Computed values

Formula & Space group & Theory & Remark & Mean electron mass [electron masses] \\
\hline
rhombohedral ordered Cd$_{0.5}$Hg$_{0.5}$S$_{0.5}$Te$_{0.5}$ & R3m & HISS & doubtful: the gap is so narrow that the bands may be inverted & 0.06 \\
rhombohedral ordered Hg$_{0.8}$Mg$_{0.2}$S & R3m & r2SCAN & doubtful: the gap is so narrow that the bands may be inverted & 0.04 \\
monoclinic ordered Mg$_{0.25}$Cd$_{0.5}$Zn$_{0.25}$O & Pm & PBEsol & - & 0.13 \\
monoclinic ZrSiC$_2$ & Cm & r²SCAN-L & - & 0.53 \\
tetragonal HfSiS$_4$ & I4$_1$/amd & HSE06 & - & 0.35 \\
monoclinic ordered Mg$_{0.25}$Zn$_{0.75}$Te$_{0.25}$Se$_{0.75}$ & Pm & r2SCAN & - & 0.15 \\
orthorhombic HfPb$_2$GeO$_8$ & Cmm2 & PBEsol & doubtful: the gap is so narrow that the bands may be inverted & 0.17 \\
tetragonal BeCN$_2$ & I$\bar{4}$m2 & optB86b-vdW & - & 0.77 \\
cubic LiLuPtSn & F$\bar{4}$3m & PBEsol & doubtful & 1.11 \\
monoclinic ordered In$_{0.5}$Ga$_{0.5}$S$_{0.5}$Se$_{0.5}$ & Pm & rVV10 & - & 0.08 \\
tetragonal YSi$_2$NbO$_8$ & I$\bar{4}$ & r2SCAN & doubtful & 5.78 \\
rhombohedral Sc$_2$PbHfO$_6$ & R3 & HSE06 & - & 0.97 \\
triclinic BiSb$_3$Si$_2$O$_{10}$ & P1 & PBEsol & - & 0.40 \\
BaSiCl5F & I4mm & PBEsol & doubtful & 0.81 \\
Cd6SSeTe4 & P3m1, #156 & r2SCAN & - & 0.11 \\
monoclinic K$_3$Y$_2$LuTe$_6$ & C2/m & r²SCAN+rVV10 & doubtful & 0.47 \\